Calculated properties

According to r²SCAN, TiTaB3 in Cmcm has a formation energy from the elements of -1.01 eV per atom.